Calculated properties

rutile GeO2, (N_O–Si_Ge) defect complex; DFT (r2SCAN) (remark: N_O–Si_Ge(+4) has rearranged away from the named sites); metastable transition level (+3/+4) above E_v: -0.17 eV
BeTe1−xSex (x = 0.892) (F-43m), disordered solid solution; DFT (r2SCAN); ΔH_f: -0.87 eV per atom
monoclinic Ge2SiO6 (C2/c), point defect Al_Si, optimal growth conditions for forming the defect; r2SCAN with HSE06 band edges (remark: further charges may be stable); E_f(q = 0, E_F = E_VBM): 1.80 eV; E_f(q = -1, E_F = E_VBM): 4.17 eV
Sc2GeSe4 (Fd-3m), F on Se's site, in the growth that favours it most; r2SCAN+rVV10 with HSE06 band edges; E_f(q = +1, E_F = E_VBM): 0.65 eV; E_f(q = 0, E_F = E_VBM): 1.87 eV
triclinic BOS (P1), (01-1) facet, top layer 2 S, then 2 B, from the bulk band edges; r2SCAN+rVV10; electron affinity χ: 4.42 eV
monoclinic La6SiSe2S3 (C2/m), (001) facet, top layer a half-occupied layer of S, then La and Se; r2SCAN+rVV10; surface energy γ: 1.25 J m⁻²
SbPO4 (P21/m); r2SCAN+rVV10; energy cost of exfoliation per unit area (ΔE_exf): 32.4 meV/Å²; E_exfoliation: 86 meV atom⁻¹; exfoliation energy without layer relaxation: 39.0 meV/Å²
trirutile CoTa2O6, (110) facet, top layer 2 O, then O; r2SCAN+U; outward relaxation of surface O atoms relative to the slab center: -0.04 Å
tetragonal K2CuCl4·2H2O (P42/mnm), (100) facet, top layer 2 Cl, then 2 H, from the bulk band edges; hybrid DFT (HSE06); ionization potential (IP): 8.69 eV
rhombohedral MnSiF6 (R-3), (01-12) facet, top layer F, then 2 F; r2SCAN+U; lowest empty surface level below the bottom of the conduction band: 0.14 eV; tensile surface stress τ averaged over in-plane directions: 0.5 N/m
orthorhombic PbZrO3, point defect Vac_O, reduced coordinates (0, 0, 0.3), position 4e; hybrid DFT (HSE06) (remark: further charges may be stable); transition level (0/+2) above E_v: 2.84 eV; transition level (0/+2) below E_c: 1.05 eV; transition level (-2/0) above E_v: 3.59 eV; transition level (-2/0) below E_c: 0.29 eV
rhombohedral BiSiSe3 (R-3), point defect F_Se; r2SCAN+rVV10 with HSE06 band edges (remark: further charges may be stable); transition level (-1/+1) above E_v: 0.55 eV; transition level (-1/+1) below E_c: 0.75 eV